crystal, space group, case, method, remark, result
TiTaSiGe, Pmm2, "neutral Ti-on-Ta antisite, 32-atom cell", GGA-PBE, -, density of states within about 0.4 eV of the Fermi level 0.529 states/eV per atom
TaBiN2S, #187, "lead incorporated on the bismuth sublattice, 25% Pb", AM05, -, density of states within about 0.4 eV of the Fermi level 0.259 states/eV per atom
WNbS2Se2, #187, "neutral missing selenium atom, 24-atom cell", optB88-vdW, -, density of states within about 0.4 eV of the Fermi level 0.381 states/eV per atom
SnGe5Si2, P3m1, -, LAK, -, density of states within about 0.4 eV of the Fermi level 0.049 states/eV per atom
Ge3C, #156, -, GGA-PBE, -, density of states within about 0.4 eV of the Fermi level 0.205 states/eV per atom
AuPd, #166, -, GGA-PBE, doubtful, density of states within about 0.4 eV of the Fermi level 0.614 states/eV per atom
rock-salt ZrC, Fm-3m, "N substituting for C, 1 in 16", rVV10, -, density of states within about 0.4 eV of the Fermi level 0.163 states/eV per atom
TaC, P63mc, -, PW91, -, density of states within about 0.4 eV of the Fermi level 0.367 states/eV per atom
Pd2SrAs2, #10, "platinum incorporated on the palladium sublattice, 1 in 12", GGA-PBE, -, density of states within about 0.4 eV of the Fermi level 0.416 states/eV per atom
TaMoTe4, #187, -, SCAN, -, density of states within about 0.4 eV of the Fermi level 0.415 states/eV per atom
CoFe, #221, -, r2SCAN meta-GGA, doubtful, density of states within about 0.4 eV of the Fermi level 0.388 states/eV per atom; spin polarisation near the Fermi level -34.62 %
NbTi, #221, -, r2SCAN meta-GGA, -, density of states within about 0.4 eV of the Fermi level 1.770 states/eV per atom
Zn2Mg2BaSi3, #115, "neutral missing zinc atom, 32-atom cell", AM05, -, density of states within about 0.4 eV of the Fermi level 0.232 states/eV per atom
ordered Ta0.5Nb0.5N, #25, "phosphorus incorporated on the nitrogen sublattice (next to 4 Nb and 2 Ta), 1 in 16", PW91, "doubtful: the average over energy may be far from the value at the Fermi level itself, and can even change the other way", density of states within about 0.4 eV of the Fermi level 0.101 states/eV per atom
Ni2PdHfGe2, #99, -, GGA-PBEsol, -, density of states within about 0.4 eV of the Fermi level 0.856 states/eV per atom
Y3InP4, Pm-3m, -, GGA-PBEsol, -, density of states within about 0.4 eV of the Fermi level 0.234 states/eV per atom
NiTiSi2, #31, "hafnium incorporated on the titanium sublattice, 12.5% Hf", GGA-PBE, -, density of states within about 0.4 eV of the Fermi level 0.400 states/eV per atom
SnGe9, Cm, -, r2SCAN meta-GGA, -, density of states within about 0.4 eV of the Fermi level 0.038 states/eV per atom
VS2 (vanadium disulfide), #164, -, PBE+D3(BJ), -, density of states within about 0.4 eV of the Fermi level 0.601 states/eV per atom
NiRu, #166, "platinum incorporated on the nickel sublattice, under -0.8% of biaxial strain in the (0001) plane ({111} on the underlying cubic axes), 25% Pt", GGA-PBE, -, density of states within about 0.4 eV of the Fermi level 1.321 states/eV per atom
Ga2Nb3, #127, "hafnium incorporated on the niobium sublattice (4-fold site), 1 in 18", GGA-PBE, -, density of states within about 0.4 eV of the Fermi level 0.459 states/eV per atom
Pt2Si3, P63/mmc, -, GGA-PBE, -, density of states within about 0.4 eV of the Fermi level 0.295 states/eV per atom
Cr2Mg2P2BrCl, #35, -, GGA-PBEsol, -, density of states within about 0.4 eV of the Fermi level 0.375 states/eV per atom; spin polarisation near the Fermi level 98.61 %; largest spin moment on one atom 3.527 μB; energy of mixing from MgCrPBr and MgCrPCl in the Pmm2 structure 1.625 meV/atom
tetragonal zirconium trialuminide, -, -, GGA-PBE, doubtful: it relaxed to a cell whose proportions differ from the given one's by over 8%, density of states within about 0.4 eV of the Fermi level 0.261 states/eV per atom